HSE06 predicts that AgCd2GaTe4 [I-42m] has an enthalpy of formation of -0.5 eV per atom. HSE06 gives AlGaLi2Se2S2 [C2, #5] an average nearest-neighbor distance at the 4-coordinate Ga site of 2.365 angstrom. HSE03 gives Hf2S [P63/mmc] (remark: doubtful) a near-Fermi-level density of states (DOS, window half-width ≈ 0.2 eV) of 0.375 states/eV per atom. LDA gives Sn2VSe4Te2 [C2/m, #12] (remark: not the ground state) a net spin moment of 0.1 μB per atom. PET-OMat-S (machine-learned potential) predicts that InLa2CaN [P4/mmm, #123] (remark: without LO-TO splitting) has a top zone-centre optical mode of 265 cm⁻¹. optB86b-vdW gives WTiC [I4_1md, #109] an enthalpy of formation of -0.5 eV per atom. PBEsol gives Ge2N2O [Cmc2_1, #36] (biaxially strained by +1.6% in the (001) plane) (remark: without LO-TO splitting) a top zone-centre optical mode of 872 cm⁻¹. r2SCAN gives ZrHf2Sc9 [Immm, #71] a longest Hf–neighbour distance in the first coordination sphere of 3.257 angstrom. PBEsol predicts that Al3CuCoIr [P4mm, #99] has a mean atomic volume of 13 Å^3/atom. r2SCAN gives Al4P3As [Amm2, #38] (remark: without LO-TO splitting) a top zone-centre optical mode of 432 cm⁻¹. MVS gives AlYN2 [P3m1, #156] an average electron effective mass of 0.27 m_e. r²SCAN+SOC gives SnMoTi2 [Cmcm, #63] a near-Fermi-level density of states (DOS, window half-width ≈ 0.2 eV) of 0.392 states/eV per atom.